Calculated properties

When magnesium-site scandium adjacent to magnesium-site boron in cubic MgO (magnesium oxide) [Fm-3m, No. 225] (charge -1, spin 1/2, about Cs symmetry, nucleus: Mg with 6 O at 2.01 to 2.40 Å and 1 B at 2.33 Å, 2.33 Å from the atom with the most spin, mean of 2 alike) is calculated with PBEsol on HSE06 geometries (remark: the isotropic part lacks core polarization), the A_iso(²⁵Mg) is -3.87 MHz and the anisotropic ²⁵Mg hyperfine coupling constant b (A∥ = a + 2b) is -0.60 MHz.